DFT results

Compound  Space group  Method  Polycrystalline P-wave velocity [km s⁻¹]  Shear sound speed (polycrystalline) [km s⁻¹]  Debye temperature from elastic constants [K]
NbIrPb  F-43m  r²SCAN  4.387  2.146  261.2
Fr2NiCl6  Fm-3m, cubic  PET-MAD-S 1.6 (machine-learned potential)  2.794  1.326  143.1
Zr5ScSn2  I4/mmm, tetragonal  GGA-PBEsol  4.704  2.389  286.9
Al3Ga3P5As  P1, triclinic  r²SCAN  6.738  3.912  469.9